DFT results

PBE predicts that the (0001) facet of tistarite (Ti2O3) (film thickness 9.3 Å) has a surface formation energy of 1.54 J/m^2.

vdW-DF-C09 predicts that ordered Bi2Se1.5S1.5 (#10) has an electron effective mass of 0.13 m0.

HSE06@PBE gives a (110)-oriented film of HgTe (thickness: approx. 14 Å) a calculated direct band gap of 0.733 eV.

PBE gives an atomically thin sheet of 3R-NbS2 (#160) (number of layers: 1) (remark: doubtful: it includes the strain energy of another functional's geometry) an enthalpy of formation of -1.12 eV per atom.

PBEsol predicts that Pd4GeSi3 (Pm) has a mean atomic volume of 14.9 Å³ per atom.

optB88-vdW predicts that SrZrO3(100) surface (#62) (film thickness 11.6 Å) has an ionization potential (IP) of 5.87 eV.

PBE+D3(BJ) predicts that a neutral W vacancy in WMoSe4 (P-6m2) (24-atom cell) has an average outward displacement of the defect's nearest neighbors of -0.037 Å and a largest host-atom relaxation distance of 0.053 Å.

PBE+D3(BJ) gives ordered Hf0.5Zr0.5S2 (#12) a mean atomic volume of 21.7 Å³ per atom.

In the lab, InP (F-43m) shows a surface energy of 0.86 J/m² ((110) face, fracture surface energy). PBE gives the (10-10) surface of wurtzite InP (P63mc) (7.2 Å film) a surface formation energy of 0.50 J/m^2.

PBE predicts that an atomically thin sheet of SiTe2 has an electronic density of states near the Fermi level (within about 0.4 eV) of 0.456 states/eV per atom.

PET-OMat-S+D3(BJ) (machine-learned potential) gives an atomically thin sheet of ordered W0.5Mo0.5S2 (#8) (2-layer slab) a cleavage energy E_cl of 0.51 J/m^2.

PBE gives zinc-blende AlP(110) surface (#216) (film thickness 9.7 Å) an ionization potential (IP) of 5.72 eV.